DFT results

When RuRhIn2 in Fm-3m is calculated with DFT (r2SCAN), the elastic constant (C11) is 271 GPa, the elastic constant (C12) is 132 GPa and the elastic constant (C44) is 101 GPa.